Calculated properties

W2Zr2C3 [R-3m, rhombohedral] by DFT-r2SCAN => unit-cell parameter a 3.161 Å, c-axis length 30.73 Å, ρ 10.98 g/cm^3, average nearest-neighbor distance 2.199 Å
ordered In0.75Ga0.25S [R3m, rhombohedral] by HSE06+D3(BJ) => C13 15.78 GPa, C33 45.76 GPa, C44 13.76 GPa, polycrystalline Poisson's ratio ν (Hill average) 0.258
Cd3Mg3S2Se4 [P3m1] by DFT-PBEsol => electron band mass 0.15 m_e
Ag4Au2TaNbS8 [P-4m2], -3% biaxial strain in the (001) plane by SevenNet-0+D3(BJ) (machine-learned potential) => atomic volume 25 Å³ per atom
GaIr2Ti [Fm-3m, cubic], on the lattice of MnIr2Ga by PET-OMat-S (machine-learned potential) => lowest Γ-point phonon frequency excluding acoustic modes (imaginary reported as negative) 103.5 1/cm
Ta2ZnSe6 [P42/mnm, tetragonal] by SevenNet-0 (machine-learned potential) (remark: without LO-TO splitting) => top zone-centre optical mode 255 1/cm
CdPb3S4 [R-3m, rhombohedral] by DFT-PBEsol => atomic volume 24 Å³ per atom
WSrBa2O6 [Fm-3m, cubic] by DFT-HSE06 => atomic volume 16 Å³ per atom
WSnSrO6 [P312, trigonal] by vdW-DF2 => computed band gap 2.2 eV
RhPdAg4 [Pmmm] by DFT-PBEsol (remark: without LO-TO splitting) => top zone-centre optical mode 201 1/cm
CsRb3Te4 [Pm] by LAK => computed band gap 1.4 eV
GaHf2B6 [P6/mmm, hexagonal] by LDA+SOC => density of states N(E) averaged over approximately E_F ± 0.2 eV 0.186 states/eV per atom
Hf4N [Cmmm, orthorhombic], on the lattice of Ti4N by HISS => lowest Γ-point phonon frequency excluding acoustic modes (imaginary reported as negative) -38.08 1/cm
rubidium bisulfide [Cmcm, orthorhombic], +2% biaxial strain in the (001) plane by DFT-PBEsol => E_strained − E_unstrained 1.338 meV per atom, average in-plane normal stress (+ tensile, − compressive) 0.424 GPa
CuRhHfSi2 [F222, orthorhombic] by PBEsol+DMFT => maximum dynamically screened moment of a d shell in the paramagnetic state 0.040 μB, max. instantaneous d moment 1.126 μB, ratio of the quasiparticle effective mass to the band mass 1.025
Zn2CdTe3 [C2221, orthorhombic] by DFT-HSE06 => computed band gap 1.9 eV